Relaxed structures from a DFT study of Li on Ga's site at the threading screw (c-type) dislocation in GaN (P63mc)

They can include metastable forms and reference structures, such as a clean host or a free molecule. Learned potentials proposed many of the starting structures, and made any amorphous part.

The defect in the dipole's cell (Ga335LiN336, charge +1, net moment 1 μB), relaxed in r2SCAN:
672
Lattice="17.5781 -19.2567 2.5678 20.6375 19.2567 -2.5087 0 0 10.3674" pbc="T T T"
N 15.381 13.295 -1.371
N 16.966 10.533 -1.331
N 23.313 10.558 -1.308
N 24.89 13.329 -1.295
N 20.138 10.551 -1.241
N 18.54 13.314 -1.176
N 21.715 13.323 -1.157
N 23.284 16.094 -0.987
Ga 13.753 8.69 -0.91
Ga 26.525 8.731 -0.901
N 20.105 16.084 -0.933
Ga 15.348 11.445 -0.786
Ga 15.35 5.945 -0.659
Ga 24.935 5.982 -0.697
Ga 16.945 8.699 -0.68
Ga 23.334 8.724 -0.676
Ga 24.924 11.477 -0.738
Ga 20.139 8.715 -0.601
Ga 18.536 11.458 -0.611
Ga 21.73 11.469 -0.597
Ga 16.933 14.206 -0.55
Ga 18.549 5.96 -0.514
Ga 21.743 5.973 -0.524
Ga 23.316 14.222 -0.508
Ga 23.347 3.237 -0.365
Ga 20.123 14.212 -0.45
Ga 16.963 3.21 -0.333
Ga 20.158 3.221 -0.289
N 4.245 3.238 -0.248
Ga 18.512 16.956 -0.22
Ga 21.697 16.965 -0.216
Ga 12.2 0.461 0.016
Ga 15.392 0.466 -0.014
Ga 18.583 0.469 -0.005
Ga 21.769 0.48 -0.002
N 32.829 3.249 0.013
N 7.494 3.226 0.06
N 9.263 0.387 0.232
Ga 2.629 2.286 0.236
Ga 23.395 -2.27 0.381
Ga 5.826 2.284 0.355
Ga 34.46 2.276 0.402
N 28.283 -3.204 0.534
Ga 13.827 -2.282 0.476
N 9.054 5.945 0.504
N 31.237 5.979 0.463
Ga 26.605 -2.286 0.644
N 29.608 3.237 0.611
Ga 31.287 2.269 0.658
N 10.621 8.698 0.703
N 29.656 8.735 0.722
N 29.795 -5.967 0.834
Ga 24.982 -5.03 0.792
N 8.945 -3.143 0.771
N 10.742 3.21 0.807
Ga 32.882 5.037 0.848
N 7.426 -5.923 0.912
Ga 12.242 -5.019 0.901
Ga 10.632 -2.242 0.932
Ga 9.052 2.382 0.871
Ga 7.394 5.027 0.874
N 28.072 5.968 0.908
N 12.226 5.94 0.973
N 13.796 8.693 1.046
Ga 10.65 -7.765 1.132
Ga 26.565 -7.799 1.092
N 26.487 8.731 1.054
Ga 28.148 -5.042 1.217
N 31.384 -3.184 1.173
Ga 8.986 7.771 1.155
N 15.389 11.44 1.168
N 24.897 11.496 1.217
N 5.807 -3.162 1.313
N 26.549 3.138 1.303
Ga 29.724 5.039 1.294
N 15.379 5.918 1.298
N 24.923 5.94 1.258
N 16.968 8.687 1.275
N 23.321 8.715 1.278
N 18.551 11.466 1.344
Ga 9.06 -4.981 1.356
N 13.807 3.135 1.435
Ga 10.585 5.019 1.392
N 18.562 5.93 1.441
N 21.744 5.941 1.431
N 20.143 8.704 1.354
N 21.724 11.479 1.357
N 16.966 14.228 1.405
N 23.301 14.253 1.447
Ga 7.476 -7.767 1.489
Ga 29.741 -7.807 1.464
N 34.51 -3.173 1.548
N 28.446 0.299 1.511
Ga 12.166 7.78 1.542
Ga 28.118 7.809 1.529
N 20.13 14.237 1.504
N 16.983 3.163 1.624
N 23.361 3.17 1.591
Ga 31.336 -5.056 1.705
Ga 29.734 -2.369 1.666
N 7.16 -0.369 1.662
N 20.17 3.174 1.667
Ga 13.758 10.527 1.66
Ga 26.521 10.569 1.706
N 18.53 16.994 1.735
N 21.7 17.002 1.739
Ga 5.871 -5.029 1.78
N 4.158 -0.39 1.808
Ga 28.21 2.283 1.796
Ga 26.553 5.045 1.787
Ga 15.351 7.778 1.843
Ga 24.938 7.805 1.832
Ga 7.391 -2.251 1.886
N 1.015 -0.409 1.863
N 29.671 -0.37 1.941
N 32.902 -0.392 1.915
N 36.062 -0.412 1.942
N 15.42 0.394 1.942
N 25.001 0.392 1.909
Ga 13.756 5.024 1.867
Ga 16.951 10.525 1.901
Ga 23.334 10.558 1.921
Ga 15.366 13.251 1.863
Ga 24.924 13.32 1.933
N 12.254 0.29 1.971
N 18.599 0.416 1.951
N 21.79 0.42 1.954
Ga 12.232 2.218 2.05
Ga 18.549 7.789 1.995
Ga 21.743 7.802 1.992
Ga 20.14 10.546 1.989
Ga 16.956 5.039 2.093
Ga 23.351 5.054 2.064
Ga 18.537 13.288 2.055
Ga 21.728 13.302 2.072
Ga 4.242 -2.279 2.189
Ga 32.906 -2.304 2.192
Ga 24.966 2.302 2.247
N 2.615 2.35 2.193
Ga 20.154 5.049 2.152
Ga 23.313 16.059 2.24
N 15.397 -16.025 2.316
N 18.606 -16.024 2.257
N 17.021 -2.337 2.272
N 20.214 -2.328 2.254
N 23.417 -2.331 2.338
Ga 8.803 0.343 2.308
Ga 15.386 2.287 2.311
N 5.803 2.38 2.304
Ga 20.117 16.043 2.295
N 13.838 -2.361 2.427
Ga 18.572 2.298 2.387
Ga 21.764 2.306 2.379
N 34.437 2.335 2.365
N 17.001 -13.288 2.504
N 20.211 -13.287 2.512
N 18.615 -5.072 2.48
N 21.813 -5.068 2.533
N 18.608 -10.55 2.605
N 17.011 -7.812 2.626
N 20.213 -7.809 2.616
N 15.42 -5.079 2.578
N 26.647 -2.375 2.613
Ga 2.596 0.461 2.595
Ga 5.713 0.473 2.585
N 13.796 -13.28 2.651
N 23.425 -13.294 2.693
N 21.815 -10.55 2.685
N 15.405 -10.549 2.68
N 25.009 -5.066 2.746
Ga 13.848 -0.459 2.747
Ga 17.009 -0.454 2.692
Ga 20.186 -0.448 2.691
Ga 23.364 -0.444 2.713
Ga 34.491 0.438 2.725
Ga 31.407 0.522 2.7
Ga 37.652 0.452 2.681
N 31.227 2.397 2.65
Ga 17.013 -16.974 2.812
N 13.813 -7.812 2.788
N 23.413 -7.808 2.759
Ga 26.506 -0.492 2.755
N 8.965 2.27 2.828
N 7.423 5.058 2.828
N 32.846 5.073 2.806
N 25.017 -10.557 2.921
N 12.202 -10.531 2.902
N 12.231 -5.089 2.853
N 10.677 -2.421 2.892
N 26.601 -7.809 3.048
Ga 18.615 -3.203 2.972
Ga 21.796 -3.198 3.01
Ga 4.2 3.21 2.979
Ga 15.419 -14.222 3.128
Ga 18.606 -14.223 3.063
Ga 21.792 -14.224 3.149
N 10.608 -7.768 3.09
Ga 15.444 -3.209 3.061
Ga 10.717 -0.534 3.103
N 9.032 7.764 3.113
Ga 17.015 -11.471 3.236
Ga 20.2 -11.47 3.241
Ga 17.026 -5.961 3.199
Ga 20.205 -5.957 3.18
N 28.197 -5.08 3.175
Ga 24.981 -3.196 3.194
Ga 32.874 3.197 3.238
Ga 15.43 -8.717 3.337
Ga 18.612 -8.715 3.254
Ga 21.794 -8.715 3.324
Ga 23.383 -5.956 3.315
N 9.006 -4.989 3.317
Ga 7.377 3.177 3.272
N 29.64 5.022 3.257
Ga 13.83 -11.462 3.383
Ga 23.383 -11.475 3.405
N 7.43 -7.752 3.446
N 29.786 -7.807 3.421
Ga 13.852 -5.971 3.377
Ga 12.301 -3.238 3.358
N 10.63 4.97 3.354
Ga 24.972 -8.723 3.546
N 12.206 7.751 3.5
N 28.071 7.792 3.486
Ga 12.239 -8.698 3.562
Ga 26.55 -5.973 3.627
N 29.905 -2.517 3.566
N 13.788 10.53 3.616
Ga 10.654 -11.455 3.67
Ga 10.652 -5.929 3.719
N 31.409 -5.088 3.662
N 5.839 -4.979 3.739
N 27.976 2.227 3.735
N 26.473 5.028 3.741
Ga 8.98 5.92 3.729
Ga 31.295 5.95 3.688
N 26.486 10.563 3.662
Ga 28.173 -3.277 3.782
N 7.423 -2.171 3.845
N 13.8 4.985 3.825
N 15.379 7.764 3.798
N 24.901 7.796 3.787
N 15.363 13.311 3.818
Ga 9.062 -8.688 3.891
Ga 28.15 -8.726 3.883
Ga 29.674 3.197 3.856
N 18.554 7.781 3.949
N 21.728 7.793 3.946
Ga 10.573 8.693 3.93
Ga 29.704 8.724 3.95
N 16.96 10.54 3.855
N 20.134 10.555 3.943
N 23.31 10.561 3.875
N 24.889 13.329 3.889
Ga 9.075 -3.163 3.975
N 12.245 2.177 3.995
Ga 10.567 3.134 3.998
N 16.973 5.012 4.047
N 23.314 5.034 4.018
N 18.531 13.322 4.01
N 21.711 13.326 4.028
Ga 29.75 -5.986 4.062
Ga 7.474 -5.926 4.139
N 32.96 -2.271 4.147
N 4.245 -2.233 4.145
Ga 29.731 -0.712 4.093
N 20.147 5.026 4.105
Ga 28.117 5.971 4.134
N 24.883 2.271 4.199
Ga 12.156 5.927 4.2
N 23.28 16.095 4.198
N 15.389 2.247 4.265
N 18.567 2.264 4.341
N 21.737 2.273 4.332
Ga 13.751 8.696 4.274
Ga 26.523 8.729 4.282
N 20.096 16.09 4.252
Ga 15.341 11.456 4.4
Ga 24.923 11.478 4.446
Ga 31.389 -3.324 4.464
Ga 5.889 -3.174 4.538
N 2.632 0.5 4.548
N 5.841 0.534 4.518
Ga 26.514 3.248 4.521
Ga 15.348 5.948 4.524
Ga 24.929 5.984 4.485
Ga 16.942 8.704 4.504
Ga 23.332 8.726 4.507
N 16.982 -0.49 4.647
N 20.161 -0.484 4.645
N 37.653 0.488 4.637
Ga 20.136 8.719 4.583
Ga 18.531 11.465 4.574
Ga 21.728 11.471 4.587
Ga 16.921 14.22 4.634
N 13.779 -0.508 4.703
N 23.312 -0.482 4.666
N 26.376 -0.486 4.703
N 31.269 0.39 4.672
N 34.461 0.472 4.682
Ga 13.746 3.198 4.657
Ga 18.545 5.964 4.669
Ga 21.738 5.978 4.659
Ga 20.118 14.217 4.735
Ga 23.314 14.223 4.676
N 17 -16.919 4.769
Ga 34.511 -3.228 4.775
Ga 27.98 0.507 4.791
Ga 23.331 3.243 4.815
N 18.601 -3.228 4.927
Ga 7.501 -0.403 4.901
N 4.244 3.238 4.936
Ga 16.958 3.212 4.85
Ga 20.148 3.225 4.894
N 18.601 -14.177 5.017
N 15.394 -3.231 5.017
N 21.803 -3.227 4.966
Ga 4.249 -0.449 5.042
Ga 18.499 16.963 4.968
Ga 21.691 16.966 4.968
N 15.401 -14.182 5.083
N 21.8 -14.168 5.103
N 20.211 -5.967 5.134
N 25.004 -3.23 5.149
Ga 1.044 -0.461 5.092
Ga 32.861 -0.507 5.146
N 10.463 -0.405 5.085
N 17.004 -11.444 5.19
N 20.207 -11.44 5.194
N 18.609 -8.705 5.208
N 17.005 -5.968 5.153
Ga 36.069 -0.476 5.175
Ga 12.197 0.461 5.2
Ga 15.386 0.467 5.17
Ga 18.568 0.47 5.18
Ga 21.733 0.483 5.183
Ga 24.86 0.522 5.157
N 7.494 3.227 5.244
N 32.795 3.196 5.199
N 13.802 -11.444 5.338
N 15.403 -8.705 5.291
N 21.814 -8.708 5.279
N 13.795 -5.961 5.334
N 23.416 -5.97 5.271
N 12.166 -3.204 5.322
N 23.411 -11.451 5.36
N 9.261 0.387 5.416
Ga 2.628 2.287 5.42
Ga 15.415 -16.059 5.541
Ga 18.599 -16.051 5.485
N 12.197 -8.699 5.519
N 25.016 -8.721 5.502
Ga 17.006 -2.284 5.501
Ga 20.19 -2.281 5.482
Ga 5.825 2.285 5.539
N 10.607 -11.461 5.627
N 26.616 -5.96 5.585
Ga 23.37 -2.271 5.561
Ga 34.454 2.259 5.586
N 31.233 5.967 5.645
Ga 17.01 -13.303 5.733
Ga 20.193 -13.299 5.742
N 10.588 -5.932 5.678
Ga 18.608 -5.037 5.71
N 28.231 -3.174 5.721
Ga 13.824 -2.282 5.66
N 9.054 5.948 5.689
Ga 18.606 -10.547 5.835
N 9.018 -8.697 5.847
N 28.196 -8.73 5.84
Ga 20.202 -7.792 5.846
Ga 15.425 -5.037 5.809
Ga 21.792 -5.036 5.762
Ga 26.537 -2.269 5.811
N 29.598 3.199 5.802
Ga 13.832 -13.301 5.88
Ga 23.376 -13.306 5.92
Ga 15.423 -10.547 5.91
Ga 21.791 -10.549 5.915
Ga 17.017 -7.792 5.857
Ga 31.268 2.201 5.875
N 10.621 8.705 5.887
N 29.657 8.732 5.906
Ga 13.832 -7.789 6.019
Ga 23.386 -7.796 5.989
N 29.781 -5.952 6.018
Ga 24.969 -5.034 5.978
N 8.944 -3.144 5.955
N 10.742 3.211 5.99
Ga 32.87 5.012 6.032
Ga 24.978 -10.561 6.149
Ga 12.239 -10.541 6.129
N 7.425 -5.923 6.096
Ga 12.241 -5.02 6.085
Ga 10.631 -2.242 6.117
Ga 9.051 2.383 6.056
Ga 7.394 5.028 6.058
N 28.071 5.962 6.089
N 12.225 5.944 6.157
N 13.794 8.702 6.23
N 26.488 8.73 6.238
Ga 10.649 -7.766 6.316
Ga 26.564 -7.793 6.278
Ga 8.987 7.774 6.338
Ga 28.14 -5.01 6.408
N 31.346 -3.154 6.397
N 24.914 5.949 6.442
N 15.379 11.465 6.353
N 24.896 11.496 6.401
Ga 9.059 -4.982 6.54
N 5.805 -3.162 6.497
N 26.516 3.165 6.484
Ga 29.724 5.03 6.47
N 15.377 5.921 6.482
N 16.964 8.696 6.458
N 20.14 8.709 6.537
N 23.318 8.719 6.462
N 18.546 11.473 6.527
N 21.722 11.481 6.541
Ga 29.736 -7.796 6.647
N 13.806 3.136 6.618
Ga 10.585 5.021 6.575
N 18.558 5.935 6.625
N 21.739 5.946 6.614
N 16.957 14.246 6.588
N 23.3 14.253 6.631
Ga 7.475 -7.767 6.673
N 34.489 -3.154 6.735
Ga 12.166 7.784 6.726
Ga 28.119 7.806 6.711
N 20.126 14.241 6.688
Ga 29.714 -2.219 6.82
N 7.158 -0.369 6.846
N 28.275 0.367 6.831
N 16.98 3.165 6.808
N 23.349 3.179 6.774
Ga 13.755 10.539 6.843
Ga 31.312 -5.037 6.903
Ga 28.171 2.324 6.94
N 20.165 3.178 6.851
Ga 26.522 10.568 6.889
N 18.523 17 6.921
N 21.698 17.002 6.923
Ga 5.87 -5.029 6.964
N 1.003 -0.407 7.048
N 4.154 -0.39 6.992
N 29.506 -0.228 7.034
Ga 26.543 5.058 6.965
Ga 15.349 7.783 7.026
Ga 24.935 7.81 7.016
Ga 15.348 13.284 7.043
Ga 7.39 -2.251 7.07
N 36.027 -0.405 7.132
N 32.773 -0.346 7.125
N 15.418 0.394 7.126
N 18.596 0.418 7.136
N 21.781 0.424 7.142
N 24.975 0.419 7.118
Ga 13.756 5.026 7.051
Ga 16.944 10.536 7.083
Ga 23.332 10.56 7.104
Ga 24.923 13.32 7.117
N 12.253 0.29 7.155
Ga 12.232 2.219 7.234
Ga 23.345 5.06 7.248
Ga 18.545 7.794 7.178
Ga 21.74 7.806 7.176
Ga 20.135 10.551 7.173
Ga 18.528 13.297 7.237
Ga 16.955 5.041 7.276
Ga 20.151 5.052 7.336
Ga 21.725 13.305 7.256
N 18.603 -16.026 7.441
Ga 4.24 -2.279 7.373
N 20.209 -2.327 7.439
Ga 32.883 -2.266 7.386
Ga 24.954 2.323 7.435
N 2.613 2.35 7.376
Ga 23.312 16.059 7.423
N 15.387 -16.033 7.498
N 17.018 -2.337 7.456
N 23.406 -2.325 7.52
Ga 8.802 0.343 7.492
Ga 15.385 2.287 7.495
N 34.43 2.345 7.542
N 5.802 2.379 7.488
Ga 20.111 16.046 7.478
N 13.837 -2.361 7.611
Ga 18.57 2.3 7.571
Ga 21.76 2.31 7.562
N 16.997 -13.292 7.688
N 20.209 -13.287 7.696
N 18.614 -5.072 7.664
N 21.811 -5.066 7.717
N 13.785 -13.297 7.837
N 18.607 -10.551 7.789
N 17.01 -7.814 7.81
N 20.213 -7.81 7.8
N 15.419 -5.08 7.762
N 26.61 -2.34 7.78
Ga 2.589 0.461 7.778
Ga 5.71 0.473 7.769
N 31.212 2.38 7.846
N 23.425 -13.292 7.877
N 15.401 -10.555 7.864
N 21.815 -10.549 7.87
N 23.414 -7.804 7.944
N 25.005 -5.053 7.934
Ga 13.847 -0.459 7.931
Ga 17.008 -0.453 7.877
Ga 26.533 -0.455 7.885
Ga 20.184 -0.447 7.877
Ga 23.363 -0.438 7.897
Ga 34.427 0.447 7.898
Ga 37.633 0.453 7.865
Ga 17.009 -16.976 7.996
N 13.812 -7.815 7.972
N 12.23 -5.09 8.037
N 8.965 2.27 8.011
N 7.422 5.058 8.012
N 32.841 5.069 7.985
N 25.018 -10.551 8.105
N 12.2 -10.536 8.085
N 10.677 -2.421 8.076
Ga 31.197 0.478 8.079
Ga 18.604 -14.224 8.247
N 26.605 -7.791 8.234
Ga 15.442 -3.21 8.244
Ga 18.613 -3.203 8.156
Ga 21.794 -3.195 8.193
Ga 4.199 3.21 8.162
Ga 15.415 -14.23 8.313
Ga 21.792 -14.223 8.333
N 10.608 -7.77 8.273
Ga 10.716 -0.535 8.286
N 9.033 7.763 8.296
Ga 17.014 -11.473 8.42
Ga 20.2 -11.469 8.424
Ga 18.611 -8.716 8.438
Ga 17.025 -5.963 8.383
Ga 20.204 -5.957 8.364
N 28.198 -5.026 8.366
Ga 24.983 -3.178 8.374
Ga 32.866 3.188 8.419
N 29.645 5.046 8.429
Ga 15.428 -8.721 8.521
Ga 21.795 -8.713 8.508
Ga 23.384 -5.951 8.498
N 9.006 -4.99 8.501
Ga 12.3 -3.239 8.542
Ga 7.377 3.176 8.456
N 10.63 4.969 8.537
Ga 13.826 -11.472 8.567
Ga 23.384 -11.472 8.589
N 7.43 -7.754 8.63
N 29.783 -7.787 8.604
Ga 13.851 -5.973 8.561
Ga 12.238 -8.701 8.746
Ga 24.976 -8.715 8.728
N 12.207 7.749 8.684
N 28.072 7.796 8.668
Ga 26.559 -5.947 8.806
N 29.838 -2.234 8.752
N 13.793 10.523 8.799
N 26.487 10.564 8.845
Ga 10.653 -11.461 8.853
Ga 10.652 -5.931 8.902
N 5.838 -4.98 8.922
N 31.382 -5.03 8.851
Ga 28.222 -3.185 8.925
N 28.035 2.256 8.903
N 26.487 5.028 8.924
Ga 8.98 5.919 8.912
Ga 31.302 5.96 8.872
N 7.423 -2.172 9.028
Ga 29.719 3.234 9.027
N 13.802 4.984 9.008
N 15.382 7.761 8.982
N 24.904 7.793 8.971
Ga 9.062 -8.691 9.074
Ga 28.151 -8.716 9.065
N 18.558 7.777 9.132
N 21.731 7.789 9.129
Ga 10.573 8.689 9.114
Ga 29.705 8.727 9.133
Ga 29.739 -5.961 9.244
Ga 9.075 -3.163 9.159
N 12.247 2.176 9.179
Ga 10.568 3.134 9.182
N 16.976 5.009 9.231
N 23.323 5.029 9.202
Ga 7.474 -5.927 9.323
N 4.245 -2.233 9.329
N 32.947 -2.223 9.335
N 20.152 5.022 9.289
Ga 28.124 5.979 9.321
N 15.393 2.246 9.45
N 24.917 2.275 9.389
Ga 12.158 5.925 9.384
N 18.575 2.263 9.526
N 21.753 2.27 9.517
Ga 31.311 -3.221 9.579
Ga 5.889 -3.174 9.721
N 2.633 0.5 9.731
N 5.842 0.533 9.701
Ga 26.532 3.264 9.719
N 16.991 -0.49 9.832
N 20.186 -0.482 9.832
N 26.567 -0.445 9.842
N 37.656 0.492 9.818
Ga 13.749 3.196 9.841
N 13.783 -0.507 9.887
N 23.375 -0.48 9.852
N 34.473 0.5 9.852
N 16.995 -16.918 9.952
Ga 34.49 -3.209 9.958
N 31.26 0.548 9.993
Ga 28.038 0.69 10
N 18.609 -3.225 10.111
Ga 7.503 -0.403 10.084
N 18.6 -14.177 10.201
N 15.398 -3.23 10.201
N 21.821 -3.221 10.151
Li 30.05 -0.844 10.192
Ga 4.25 -0.449 10.225
N 15.4 -14.183 10.267
N 21.799 -14.169 10.287
N 17.008 -5.966 10.337
N 20.216 -5.964 10.318
N 25.047 -3.207 10.34
Ga 1.045 -0.46 10.274
Ga 36.067 -0.467 10.349
N 10.465 -0.405 10.268
Ga 32.86 -0.443 10.316
Ga 24.948 0.505 10.313
N 17.004 -11.444 10.373
N 20.208 -11.44 10.378
N 18.61 -8.704 10.391
N 23.411 -11.452 10.543
N 13.802 -11.445 10.521
N 15.404 -8.705 10.475
N 21.816 -8.706 10.462
N 13.797 -5.96 10.517
N 23.425 -5.963 10.455
N 12.168 -3.203 10.505
Ga 15.409 -16.061 10.726
Ga 18.596 -16.052 10.668
N 12.199 -8.697 10.702
N 25.017 -8.722 10.685
Ga 17.012 -2.284 10.684
Ga 20.202 -2.28 10.666
N 10.61 -11.455 10.809
N 26.621 -5.966 10.765
Ga 17.01 -13.303 10.917
Ga 20.192 -13.298 10.925
N 10.589 -5.931 10.862
Ga 18.612 -5.036 10.894
Ga 21.798 -5.033 10.946
Ga 18.606 -10.546 11.019
N 9.019 -8.695 11.03
N 28.199 -8.733 11.023
Ga 17.018 -7.792 11.04
Ga 20.204 -7.791 11.03
Ga 15.427 -5.036 10.992
Ga 13.83 -13.303 11.061
Ga 23.376 -13.307 11.103
Ga 15.423 -10.547 11.093
Ga 21.792 -10.548 11.098
Ga 13.833 -7.787 11.202
Ga 23.39 -7.793 11.172
Ga 24.978 -10.562 11.332
Ga 12.242 -10.537 11.313
